{"compound": "Hf₅Ge₃", "space_group": "No. 193", "system": "dilute La dopant", "method": "DFT (r2SCAN)", "remark": "it replaces Hf; with a chemical potential of -0.51 eV for the replaced atom", "heat of solution from its element [eV]": 0.52}
{"compound": "antiperovskite tetramanganese nitride", "system": "dilute Al dopant", "method": "DFT (r2SCAN)", "remark": "it replaces Mn; with a chemical potential of -0.04 eV for the replaced atom", "heat of solution from its element [eV]": -0.44}
{"compound": "ScRh3Si7", "space_group": "R-3c", "system": "dilute P solute", "method": "DFT (r2SCAN)", "remark": "it replaces Si; with a chemical potential of 0.0 eV for the replaced atom", "heat of solution from its element [eV]": 0.70}
{"compound": "Ir₂Si", "space_group": "No. 62", "system": "dilute Mn dopant", "method": "DFT (r2SCAN)", "remark": "it replaces Si; with a chemical potential of -1.7 eV for the replaced atom", "heat of solution from its element [eV]": -0.67}
{"compound": "AlB2", "space_group": "P6/mmm", "system": "dilute Co solute", "method": "DFT (r2SCAN)", "remark": "it replaces Al; with a chemical potential of 0.0 eV for the replaced atom", "heat of solution from its element [eV]": -0.09}
{"compound": "Y7Rh3", "space_group": "P63mc", "system": "dilute Sc solute", "method": "DFT (r2SCAN)", "remark": "it replaces Y; with a chemical potential of -0.11 eV for the replaced atom", "heat of solution from its element [eV]": -0.14}
{"compound": "monoclinic Nb₆C₅", "system": "dilute Co dopant", "method": "DFT (r2SCAN)", "remark": "it replaces Nb; with a chemical potential of -1.28 eV for the replaced atom", "heat of solution from its element [eV]": 1.95}
{"compound": "DyRu₂Si₂", "space_group": "No. 139", "system": "dilute Y dopant", "method": "DFT (r2SCAN)", "remark": "it replaces Dy; with a chemical potential of -2.26 eV for the replaced atom", "heat of solution from its element [eV]": -2.21}
{"compound": "Zr2Ga3", "space_group": "Fdd2", "system": "dilute Bi solute", "method": "DFT (r2SCAN)", "remark": "it replaces Ga; with a chemical potential of -0.53 eV for the replaced atom", "heat of solution from its element [eV]": 0.80}
{"compound": "V₅Ge₃", "space_group": "No. 140", "system": "dilute Ga dopant", "method": "DFT (r2SCAN)", "remark": "it replaces Ge; with a chemical potential of -0.61 eV for the replaced atom", "heat of solution from its element [eV]": -0.58}
{"compound": "molybdenum phosphide (MoP)", "space_group": "No. 187", "system": "dilute Fe dopant", "method": "DFT (r2SCAN)", "remark": "it replaces Mo; with a chemical potential of -1.16 eV for the replaced atom", "heat of solution from its element [eV]": 0.31}
{"compound": "Mn3IrGe", "space_group": "P213", "system": "dilute Mo solute", "method": "DFT (r2SCAN)", "remark": "it replaces Mn; with a chemical potential of -0.2 eV for the replaced atom", "heat of solution from its element [eV]": 0.51}
{"compound": "moncheite (platinum ditelluride)", "system": "dilute Cu dopant", "method": "r2SCAN+rVV10", "remark": "it replaces Pt; with a chemical potential of -1.28 eV for the replaced atom", "heat of solution from its element [eV]": -0.08}
{"compound": "ErCu₄Al₈", "space_group": "No. 139", "system": "dilute Nb dopant", "method": "DFT (r2SCAN)", "remark": "it replaces Al; with a chemical potential of -0.06 eV for the replaced atom", "heat of solution from its element [eV]": 0.19}
{"compound": "Sc₆In₂O", "space_group": "No. 225", "system": "dilute Co dopant", "method": "DFT (r2SCAN)", "remark": "it replaces In; with a chemical potential of -1.53 eV for the replaced atom", "heat of solution from its element [eV]": 0.29}
{"compound": "Co2MnAl", "space_group": "Fm-3m", "system": "dilute Si solute", "method": "DFT (r2SCAN)", "remark": "it replaces Al; with a chemical potential of -1.0 eV for the replaced atom", "heat of solution from its element [eV]": -1.74}